Q: What does AM05 give for the (11-20) surface of TaTi2SiC4 (space group P3m1) (6.5 Å film)?
A: The average DOS within approximately ±0.2 eV of the Fermi level is 0.273 states/eV per atom.

Task: estimate the PET-OMAD-S (machine-learned potential) result for Nb2As3 (space group C2/m, #12).
Answer: Voigt–Reuss–Hill shear modulus 55.52 GPa, VRH Young's modulus 137.0 GPa, max. Γ phonon freq. (computed cell) 294.6 cm-1, Voigt-Reuss-Hill Poisson ratio ν_VRH 0.234, aggregate compressional wave velocity V_P 4.670 km/s and S-wave velocity of the polycrystalline material 2.752 km/s

Q: What does PBEsol give for the (001) FrGaS2 surface (space group C2/c, #15) (d_slab = 5.4 Å)?
A: The E_vac − E_VBM is 4.8 eV.

Q: What does HISS give for the (010) FrLi2As surface (space group Pmmn, #59) (d_slab = 14.1 Å)?
A: The E_vac − E_VBM is 3.0 eV.